AgV$_2$(PO$_4$)(P$_2$O$_7$) in C2/c by r2SCAN+U shifted to the HSE06 gap => n (λ = 589 nm, E at 13° to a) 1.78, index of refraction along b at a wavelength of 589 nm 1.84, principal refractive index at 589 nm (axis inclined 11° to c) 1.90
Sn$_3$SeS$_2$ in C2/c, 119Sn Mössbauer resonance by r2SCAN+rVV10 => mean isomer shift δ with respect to CaSnO$_3$ or SnO$_2$ 3.75 mm/s
lanthanum iridium germanide La$_3$Ir$_7$Ge$_2$ in R-3m by r2SCAN => density of states at the Fermi level with spin-orbit coupling 0.67 per eV per atom
strontium iron aluminum oxide SrFeAlO$_4$ in I-4 by r2SCAN+U => Pugh ratio (K/G) 2.32, longitudinal speed of sound 4.89 km s⁻¹, transverse elastic wave velocity v$_t$ 2.56 km s⁻¹, mean sound velocity v$_m$ 2.86 km s⁻¹, θ$_D$ 346 K, glass limit of κ$_{lat}$ 0.92 W/mK